## Ag2AuCsS2 (C2/c, monoclinic), cell parameters taken from RbAg2AuS2
DFT-LDA results
directionally averaged hole effective mass (harmonic mean): 0.492 m₀

## AlCaInSe4 (I-4, tetragonal)
DFT (PBEsol) results
remark: doubtful
directionally averaged hole effective mass (harmonic mean): 1.105 m₀